formula	space group	case	functional	volume [Å³/atom]
TaW3Mo2N6	P3m1	+0.8% equibiaxial strain in (0001)	PET-OMat-S (machine-learned potential)	10.5